Calculated properties

- HfZr2SiC4 (P3m1), (11-20) surface, 8.6 Å film: GGA-PBEsol surface energy 1.6 J/m2
- SnPtS2Te2 (Imm2), (010) surface, 7.8 Å film: N12 (remark: doubtful: it includes the strain energy of another functional's geometry) surface energy 0.2 J/m2
- Ag5Sn (C2/m, #12), (010)-oriented surface, 8.8 Å thick: r2SCAN+SOC (remark: doubtful: it includes the strain energy of another functional's geometry) surface energy 0.9 J/m2
- Rh3BSn (P4/mbm), (100) surface, 11.4 Å film: r2SCAN+SOC (remark: doubtful: it includes the strain energy of another functional's geometry) surface energy 1.7 J/m2
- CsSnFBr2 (P21/m), (010) surface, 10.9 Å film: GGA-PBEsol surface energy 0.2 J/m2
- Pt2Ag3 (R-3m, #166), (10-11)-oriented surface, 4.8 Å thick: optB88-vdW (remark: doubtful: it includes the strain energy of another functional's geometry) surface energy 1.5 J/m2
- HfAlC2 (P4/mmm, #123), (110)-oriented surface, 6.8 Å thick: r2SCAN+SOC surface energy 1.4 J/m2
- CaMnNiP2 (I-4m2, #119), (100)-oriented surface, 7.5 Å thick: LDA surface energy 1.9 J/m2
- Zr2TiC2 (C2/m), (010) surface, 9.3 Å film: r2SCAN+SOC (remark: doubtful: it includes the strain energy of another functional's geometry) surface energy 1.7 J/m2
- ZrTiN (C2/m, #12), (001)-oriented surface, 19.7 Å thick: PET-OMat-S (machine-learned potential) surface energy 1.6 J/m2
- MgNi6In5 (C2/m), (100) surface, 19.6 Å film: r²SCAN surface energy 1.1 J/m2
- Ti6Co5Cu (Immm), (001) surface, 12.5 Å film: EAM (force field) surface energy 1.7 J/m2
- Mg2In3 (R-3m, #166), (0001)-oriented surface, 12.2 Å thick: HISS (remark: doubtful: it includes the strain energy of another functional's geometry) surface energy 0.6 J/m2
- CrNi4 (I4/m), (100) surface, 8.3 Å film: GGA-PBEsol (remark: doubtful) surface energy 3.3 J/m2
- V3Cr (Immm, #71), (010)-oriented surface, 8.3 Å thick: PET-OMat-S (machine-learned potential) surface energy 2.6 J/m2
- YCo2Si2 (I4/mmm, #139), (100)-oriented surface, 3.8 Å thick: MS-B86bl (remark: doubtful: it includes the strain energy of another functional's geometry) surface energy 2.2 J/m2
- InAl3P2As2 (R3m), (11-20) surface, 8.0 Å film: MACE-MPA-0+D3(BJ) (machine-learned potential) surface energy 0.9 J/m2
- Cd2SnSiP4 (I-4, #82), (100)-oriented surface, 14.4 Å thick: GGA-PBEsol surface energy 0.8 J/m2
- Y3Ni2CuAl3 (P-62m), (10-10) surface, 12.1 Å film: MACE-MPA-0 (machine-learned potential) surface energy 1.4 J/m2
- RhPd4Ni4 (I4/mmm, #139), (110)-oriented surface, 11.2 Å thick: MACE-MPA-0 (machine-learned potential) surface energy 1.6 J/m2
- Pt2Cu (Cmcm, #63), (001)-oriented surface, 5.8 Å thick: GGA-PBEsol surface energy 2.3 J/m2
- Heusler ZrNi2In, (110)-oriented surface, 6.6 Å thick: GGA-PBEsol surface energy 1.7 J/m2
- ordered InP0.5Sb0.5 (Cm, #8), (010)-oriented surface, 10.9 Å thick: GGA-PBEsol surface energy 0.5 J/m2
- Pd2NiSb6 (P-31m, #162), (10-10)-oriented surface, 17.2 Å thick: r²SCAN surface energy 0.7 J/m2
- Ca2MgPAs (Cmc2_1, #36), (100)-oriented surface, 8.4 Å thick: OFR2 (remark: doubtful: it includes the strain energy of another functional's geometry) surface energy 1.1 J/m2
- La3Ni2Si3 (Cmcm, #63), (010)-oriented surface, 10.9 Å thick: LDA (remark: doubtful: it includes the strain energy of another functional's geometry) surface energy 1.0 J/m2
- Mg5Zn4Al4 (I4/m, #87), (101)-oriented surface, 3.8 Å thick: SOGGA (remark: doubtful: it includes the strain energy of another functional's geometry) surface energy 1.1 J/m2
- IrRhAl4 (C2/m, #12), (010)-oriented surface, 7.1 Å thick: r²SCAN surface energy 2.3 J/m2
- ZrBi (P4/nmm, #129), (001)-oriented surface, 18.8 Å thick: SG4 surface energy 0.4 J/m2
- Ta2Nb9 (C2/m, #12), (001)-oriented surface, 18.6 Å thick: vdW-DF2 (remark: doubtful: it includes the strain energy of another functional's geometry) surface energy 2.2 J/m2
- K2MgCoH6 (P-3m1, #164), (11-20)-oriented surface, 5.7 Å thick: SG4 (remark: doubtful: it includes the strain energy of another functional's geometry) surface energy 0.3 J/m2
- HfTiNi2Si2 (R3m, #160), (11-20)-oriented surface, 7.9 Å thick: HSE (remark: doubtful: it includes the strain energy of another functional's geometry) surface energy 2.6 J/m2